compound & system & theory & remark & overall reaction energy per atom removed [eV] \\
\hline
GaF$_3$(01$\bar{1}$2) (6-fold coordinated site) & reaction Ga* + 3 F* + Zn(C2H5)2(g) → Ga vacancy + GaF2(C2H5)(g) + ZnF(C2H5)(g) at a top Ga atom (originally bonded to 6 F), lateral cell area of 2.01 nm² & ωB97M-V//r2SCAN+rVV10 & r2SCAN+rVV10 missed its lab check on which materials etch & 3.66 \\